Simulation summary

[r²SCAN] monoclinic Lu3ScN2O3 (space group Cm): Lu–neighbour distance averaged over the 3 closest atoms = 2.192 Å, Sc–neighbour distance averaged over the 3 closest atoms = 2.078 Å